Calculated properties

crystal & case & theory & result \\
\hline
initially clean Mo(100) surface with F at a coverage of 5.1 × 10¹⁴ cm⁻² & recoil ejection of MoF from the surface, outward normal recoil on the MoF moiety as a whole, bridging ligands shared with neighbours included, surface coordination 9 Mo-Mo/1 F-Mo, Mo 1.48 Å down from the highest atom, 0.79 nm² surface cell, 0 K, 7.331 eV, one trajectory & r²SCAN molecular dynamics & force on MoF at 186.34 fs (positive back toward the surface) 0.51 eV/Å; force on MoF at 238.65 fs (positive back toward the surface) 0.27 eV/Å \\
monolayer of MoS2, then modified (S replaced by F: 2.9 per nm²) & recoil ejection of MoF from the surface, kick along the outward normal to the group MoF as a whole with ligands that it shared with its neighbours, which has 5 Mo-S and 1 F-Mo bonds to the surface and whose Mo lies 1.53 Å below the highest atom, 1.40 nm² cell at 0 K, one trajectory after a recoil of 14.24 eV & r²SCAN molecular dynamics & force on MoF at 10.66 fs (positive back toward the surface) 10.07 eV/Å; force on MoF at 24.28 fs (positive back toward the surface) 6.25 eV/Å; force on MoF at 40.89 fs (positive back toward the surface) 0.93 eV/Å; force on MoF at 59.12 fs (positive back toward the surface) 0.53 eV/Å; force on MoF at 78.47 fs (positive back toward the surface) 1.10 eV/Å; force on MoF at 94.81 fs (positive back toward the surface) 1.38 eV/Å \\